Simulation summary

With r2SCAN-L, we obtain for LiMnPO in Pmma a magnetic moment per atom of 0.0 Bohr magnetons per atom.
With WC, we obtain for L12 CoPt3 ([001] axis strained uniaxially by +1%) an orbital moment m_orb of the most strongly magnetic element of 0.057 Bohr magnetons.
Calculations on Al2BiIn8P8Sb in Pm, no. 6 with r2SCAN yield a volume of 27 Å3/atom.
Calculations on Bi2SnTi6 in P-62m, no. 189 with PBEsol yield a B_0 of 111 GPa.
With PET-OMAD-S (machine-learned potential), we obtain for Pb2S2SeZn in Cmc21, no. 36 (biaxially strained by -1% in the (001) plane) a total energy per atom referenced to zero strain of 1.300 meV atom⁻¹ and an average in-plane stress (σ_xx + σ_yy)/2 (tensile > 0) of -0.764 GPa.
Calculations on Cd4S3Te in C2/m, no. 12 with r2SCAN yield an average distance from the Cd site to its 6 nearest neighbors of 2.823 Å.
With SevenNet-0 (machine-learned potential), we obtain for BaZnCu2P2 in P-3m1 a lowest optical phonon frequency at Γ (imaginary shown as negative) of 63.63 cm^-1.
Calculations on Cu2MnSc8 in C2/m, no. 12 with PBEsol yield a ρ of 4.231 g/cm3, an average nearest-neighbour interatomic distance of 2.583 Å, a unit-cell parameter a of 15.49 Å, a b-axis length of 4.714 Å, a cell length c of 6.156 Å and an interaxial angle β in the conventional cell of 108.9 deg.
With LDA, we obtain for F6InSbV in P3, no. 143 (spin-parallel state) (remark: doubtful: it relaxed to a cell whose proportions differ from the given one's by over 8%) a volume of 14 Å3/atom.
With SevenNet-0 (machine-learned potential), we obtain for NiAs-type ScTe in P63/mmc (+1.5% shear strain between [1-100] and [11-20]) a total energy per atom referenced to zero strain of 0.261 meV atom⁻¹ and a shear stress of 0.219 GPa.
With r2SCAN, we obtain for CrIr2Zn in P4/mmm, no. 123 an elastic stiffness constant C13 of 186.9 GPa, an elastic stiffness constant C33 of 332.8 GPa, an elastic stiffness constant C44 of 138.2 GPa, a ν_VRH of 0.284, a speed of sound (longitudinal, polycrystalline) of 5.234 km s⁻¹ and a speed of sound (shear waves, polycrystal) of 2.875 km s⁻¹.
Calculations on Ge3Hf2Zr2 in C2/m, no. 12 with PBEsol yield a formation energy per atom of -0.5 eV atom⁻¹.
With MACE-MPA-0 (machine-learned potential), we obtain for Ag3HfNaTe4 in P-43m, no. 215 (remark: without LO-TO splitting) a highest Γ-point phonon frequency of 181 cm^-1.
Calculations on Al2Ge4Mn6Sc in P-6m2, no. 187 (in the ferromagnetic phase) with r2SCAN yield a magnetic moment per atom of 1.0 Bohr magnetons per atom.
In experiments on Kr (fcc, Fm-3m), the bulk modulus is 3.5 GPa (0 K, adiabatic). With PET-OMat-S+D3(BJ) (machine-learned potential), we obtain for Kr in R-3m a B_0 of 4 GPa.
Calculations on Cd3Se3Sn2Te2 in R3m, no. 160 with PBEsol yield a volume of 34 Å3/atom.